First-principles data

DFT (r2SCAN) predicts that the (011) surface of Ga(SO4)F (P-1) (ending in O over S, from the bulk band edges) has a CBM depth below vacuum of 5.13 eV. r²SCAN+U gives rhombohedral AlCrF₆(0001) surface (R3̄) (outermost layer a half-occupied layer of Cr, subsurface 3 F, from the bulk band edges) a CBM depth below vacuum of 5.53 eV. DFT (r2SCAN) predicts that the (10-1) surface of Ag2ZnSiO4 (Pc) (ending in O over 2 O, from the bulk band edges) has a CBM depth below vacuum of 5.36 eV. DFT (r2SCAN) gives a (010) slab of orthorhombic BiTaO₄ (bismuth tantalate) (Pnc2) (outermost layer O, subsurface O and BiTa, from the bulk band edges) a CBM depth below vacuum of 3.17 eV. hybrid DFT (HSE06) predicts that monoclinic Cd₃O₂S(010) surface (Cc) (outermost layer CdO, subsurface S, from the bulk band edges) has a CBM depth below vacuum of 5.51 eV. hybrid DFT (HSE06) predicts that tetragonal BaO₁₂Sr₃Ti₄(101) surface (P4/mmm) (outermost layer O (out of TiO₂), subsurface Sr (out of SrO), O (out of TiO₂), Sr (out of SrO), TiO₂ and SrO, from the bulk band edges) has a CBM depth below vacuum of 1.82 eV. DFT (r2SCAN) predicts that monoclinic AsLaO₃(001) surface (P2₁/m) (outermost layer O, subsurface As, from the bulk band edges) has a CBM depth below vacuum of 2.26 eV. In experiments on CuInS2 (chalcopyrite, I-42d), the electron affinity is 4.04 eV. hybrid DFT (HSE06) predicts that a (100) slab of orthorhombic CuInS₂ (copper indium sulfide) (Pna2₁) (outermost layer CuInS, subsurface S, from the bulk band edges) has a CBM depth below vacuum of 4.55 eV. hybrid DFT (HSE06) predicts that brownmillerite GaMnO₅Sr₂(110) surface (outermost layer a half-occupied layer of Mn, subsurface SrO, from the bulk band edges) has a CBM depth below vacuum of 2.11 eV. hybrid DFT (HSE06) predicts that a (0001) slab of rhombohedral ZnGeF₆ (zinc hexafluorogermanate) (R3̄) (outermost layer a half-occupied layer of Zn, subsurface 3 F, from the bulk band edges) has a CBM depth below vacuum of 5.09 eV. hybrid DFT (HSE06) predicts that orthorhombic iron disulfide(101) surface (outermost layer S, subsurface Fe, from the bulk band edges) has a CBM depth below vacuum of 3.39 eV. hybrid DFT (HSE06) gives rosiaite-type manganese antimonate(101̄1) surface (outermost layer O, subsurface O and Sb, from the bulk band edges) a CBM depth below vacuum of 4.93 eV.